- hexagonal La2O3 (P-3m1), Si on La's site next to a vacancy of O, charge +3, at a 4-fold site of O, 6-fold site of O and a 4-fold site of O, C1 symmetry, local vibrational mode: the 4th highest of 4: r2SCAN (remark: its lab check passed, but had no case like this) isotopic shift Δν in the harmonic approximation (³⁰Si relative to ²⁸Si at the Si atom of the defect) -8.5 cm⁻¹
- a-HfO$_2$ (6.7 OH/nm²), Si atom (bonded to 4 I, and to 2 O of the surface) of intact adsorbed SiI4, surface coverage 0.84 nm⁻²: PBEsol ΔSCF on r2SCAN+rVV10 geometries (remark: not checked against measurements; one small patch, and a learned potential made the glass; at best metastable, as a reacted form is lower) XPS chemical shift of Si 2p3/2 vs. Si bonded to 4 I in SiI$_4$(g) -1.85 eV
- the reaction TiI4* → TiI3* + I* on Al-terminated Al3Ti(110) precovered with 7.1 CH3 per nm², 1.4 nm² cell: r2SCAN+rVV10//rev-vdW-DF2 (remark: the same calculation in rev-vdW-DF2 missed its lab check on clean surfaces' barriers; the layer has a lower arrangement that the search missed; the layer rearranges into a lower form than its reference; the search may have missed a lower arrangement of the layer; the layer is metastable; it binds differently on the clean surface) transition-state destabilization relative to the clean surface, both energies referenced to the gas (positive = less stable) 4.10 eV
- the reaction cyclo[C(O)CCH2CH2CHCCH2CH2]* + O* → cyclo[C(O)CCHCH2CHCCH2CH2]* + OH* on Pt(111): harmonic transition-state theory on r2SCAN+rVV10//rev-vdW-DF2 (remark: the same calculation in rev-vdW-DF2 missed its lab check on barriers) common logarithm of the rate constant of the forward reaction in s⁻¹ per site, at 200 °C and unit coverages 2.0, common logarithm of the rate constant of the forward reaction in s⁻¹ per site, at 300 °C and unit coverages 4.0, common logarithm of the rate constant of the forward reaction in s⁻¹ per site, at 400 °C and unit coverages 5.3, log10 of the reverse rate constant in s⁻¹ at 300 °C, per site at unit coverages -0.4
- short-circuited metal-ferroelectric-metal capacitor with (001)-oriented Pca21 Hf$_{0.5}$Zr$_{0.5}$O$_2$ and TiC(110) electrodes, 8 cation planes thick, ordered alloy, rock-salt TiC strained to fit the film, single domain, polarization counted from cubic fluorite: TASK on r2SCAN+rVV10 geometries (remark: the same calculation in r2SCAN+rVV10 missed its lab check; an electrode reconstructed; an interface reacted; includes any change in the interface's bonding) n-type SBH difference between polarization states (away from minus toward the electrode) 0.69 eV
- the reaction N(CH3)2* → CH3NCH2* + H* on Si-terminated NbSi2(10-12) precovered with 5.9 N per nm², 1.53 nm² cell: RPBE//rev-vdW-DF2 (remark: the layer has a lower arrangement that the search missed; the surface itself rearranges; the barrier may be too low, as DFT didn't follow the whole path) transition-state destabilization relative to the clean surface, both energies referenced to the gas (positive = less stable) -0.28 eV
- beta-Ga2O3 (C2/m), Fe on Ga's site next to interstitial H, charge 0, spin 2, on the Ga site with 6 O at a mean 2.00 Å, about C1 symmetry, nucleus: O with 3 Ga at 1.85 to 2.08 Å and 1 Fe at 2.07 Å, 2.07 Å from the atom with the most spin: HSE06 isotropic hyperfine interaction with the oxygen-17 nucleus -9.43 MHz, anisotropic ¹⁷O hyperfine coupling constant b (A∥ = a + 2b) -1.76 MHz, oxygen-17 quadrupole coupling constant (QCC) -3.18 MHz, quadrupolar asymmetry parameter η$_Q$ 0.84, atomic spin population (Voronoi partitioning) 0.052 electrons, local s-channel spin population (PAW-sphere projection) 0.004 electrons
- surface obtained by adding 1.2 H atoms per nm² to bare W(110), recoil ejection of W from the surface, W launched straight out along the surface normal, 10×W-W + 1×W-H bonds, 1.10 Å under the highest atom, A = 0.85 nm², T = 0 K: r2SCAN molecular dynamics (remark: this method missed its lab check on differences between elements' cohesive energies; the free atom's calculated spin isn't the real one's; it probably has to squeeze past another atom) minimum recoil energy for ejection 10.7 eV, ratio of the threshold recoil energy T$_{th}$ to the fixed-atom removal energy E$_{rem}$ 1.06
- Mo(N(CH3)2)4 adsorbed on Si-terminated tetragonal MoSi2(112): optB88-vdW//rev-vdW-DF2 (remark: the same calculation in rev-vdW-DF2 missed its lab check on binding energies; some starts fell apart, so it may be short-lived) harmonic Gibbs free energy of adsorption at 10 Pa and 200 °C -1.20 eV, harmonic Gibbs free energy of adsorption at 10 Pa and 300 °C -0.81 eV, harmonic Gibbs free energy of adsorption at 10 Pa and 400 °C -0.43 eV
- non-crystalline In-Ga oxide of metal composition In:Ga = 1:5, Ga atom (with a share of the trapped electrons; neighbours O at 1.89, 1.95 and 1.98 Å; nearest metal Ga at 2.59 Å; 1.41 Å from the defect) at an O vacancy (charge 0; the missing O was bonded to 3 Ga; nearest metals Ga at 1.4 Å, Ga at 1.6 Å, Ga at 2.8 Å, Ga at 3.2 Å and Ga at 3.4 Å): HSE06 ΔSCF on r2SCAN geometries (remark: not checked against measurements; a learned potential made the glass) ΔBE(Ga 2p) relative to the Ga mean in the defect-free film -0.11 eV
- Zn at a Σ = 11 (113)[1$\bar{1}$0] symmetric tilt GB in body-centred cubic Mo, solute swapped for a Mo atom 2.0 Å from the plane of the boundary, one per 0.99 nm² of boundary area: r2SCAN (remark: this method missed its lab check) E$_{seg}$ vs. substitutional solute in bulk Mo (E$_{seg}$ < 0: segregation favored) -0.25 eV
- H interstitial near the interface between Al$_2$O$_3$ and In-terminated InP(001), 9.1 Å into the InP from interface 1, the upper cation-terminated (001) face of InP against Al2O3, bonded to 1 P at charge +1, bonded to 1 In at charge -1: TASK (remark: one site in one model; its depth differs with its charge; the same calculation in HSE06 missed its lab check) effective correlation energy U (negative for negative-U behavior), charge state 0 -0.69 eV
- Si(OH)$_2$F-CH$_2$SiH$_3$ Si-C bond oxidation by aqueous H$_2$SO$_5$, cluster model of SiC or SiCO, stepwise oxidation mechanism, with 3 additional explicit waters, etchant as a preformed complex at 1 M: PBE0-D3(BJ)/SMD//B3LYP-D4 (remark: this method missed its lab check) Gibbs energy change ΔG for forming the prereaction complex from the separated reactants at 25 °C 16.2 kJ/mol, Gibbs free energy of the first transition state (Si-O bond formation and H transfer) relative to the separated reactants at 25 °C 66.2 kJ/mol, Gibbs energy of the addition intermediate at 25 °C measured from the isolated reactants 62.4 kJ/mol, Gibbs energy of the second transition state relative to the separated reactants (C-O forms, Si-C breaks, O-O breaks and 2 H transfers, 25 °C) 117.5 kJ/mol, relative Gibbs energy of the post-reaction complex (25 °C, separated reactants as zero) -296.3 kJ/mol
- (0001) surface of β-Si$_3$N$_4$ terminated by OH (6.0 nm⁻²) and NH (6.0 nm⁻²), etch step (*N)SiF3 + HCl(g) → *NH + SiClF3(g) (HCl breaking the last Si-N back bond; once the site has reacted with 2 HF), 1.50 nm² surface cell: transition-state theory on r2SCAN+rVV10 (remark: this method missed its lab check on barriers; a higher saddle may lie on the way; a proton is already shared or passed in the adsorbed state; other bonds change too; the reference surface relaxed to a lower form; the surface is metastable, as it has a lower form) log₁₀[k(25 °C)/s⁻¹] for reaction from the adsorbed complex -10.4, log₁₀[k(250 °C)/s⁻¹] for reaction from the adsorbed complex -0.4, log₁₀[k(600 °C)/s⁻¹] for reaction from the adsorbed complex 5.0
- a-InGaZnO (In:Ga:Zn = 2:3:1), Ga atom (bonded to 5 O at 1.82 to 2.12 Å), defect-free quenched configuration #5: LAK on r2SCAN geometries (remark: such values missed their lab check; a learned potential made the glass) NQCC C_Q for Ga-71 -14.2 MHz
- o-phase Hf$_{0.5}$Zr$_{0.5}$O$_2$(100) on an amorphous SiO$_2$ layer, Zr atom (bonded to 6 O at 1.98 to 2.25 Å; 2.5 Å from the defect's centre; 6.5 Å into the orthorhombic Hf0.5Zr0.5O2 from the other interface) at an O vacancy (charge +2; 4.5 Å into the orthorhombic Hf0.5Zr0.5O2 from the interface) in a stack: r2SCAN ΔSCF on HSE06 geometries (remark: atoms' shifts narrowly missed their lab check; one small model of the interface; the alloy is an ordered stand-in; includes a wider rearrangement of the stack) chemical shift of the Zr 3d line relative to its mean in defect-free orthorhombic Hf$_{0.5}$Zr$_{0.5}$O$_2$ 0.23 eV